{"compound": "monoclinic NbPt₂Pd₆", "space_group": "C2/m", "system": "(001) surface plane, d_slab = 5.9 Å", "method": "HISS", "vacuum work function [eV]": 5.18}